Simulation summary

According to PET-OMat-S (machine-learned potential), trigonal Co5IrNi3 (P31m, trigonal) has an enthalpy of formation of 0.02 eV/atom.

At the PET-OMat-S (machine-learned potential) level, orthorhombic Mo2Sn3Ge (Fmm2, orthorhombic) shows an enthalpy of formation of 0.04 eV/atom.

At the RPA@r²SCAN level, rhombohedral LaAuPd2 (R3m, rhombohedral) shows an enthalpy of formation of -0.61 eV/atom.

At the r²SCAN+rVV10 level, tetragonal NiCuS2 (P-4m2, tetragonal) shows an enthalpy of formation of -0.26 eV/atom.

At the LAK level, tetragonal YVO4 (I41/amd, tetragonal) (remark: doubtful: it includes the strain energy of another functional's geometry) shows an enthalpy of formation of -3.37 eV/atom.

At the r2SCAN meta-GGA level, rhombohedral SrPdBr6 (R-3, rhombohedral) shows an enthalpy of formation of -1.16 eV/atom.

According to RPA@r²SCAN, tetragonal Na3PO4 (I-42m, tetragonal) has an enthalpy of formation of -2.37 eV/atom. Measurements on Na3PO4 (tetragonal, P-421c) find a formation enthalpy of -2.484 eV/atom (298 K).

At the r2SCAN meta-GGA level, hexagonal TaW2ReP4 (P-6m2, hexagonal) shows an enthalpy of formation of -0.50 eV/atom.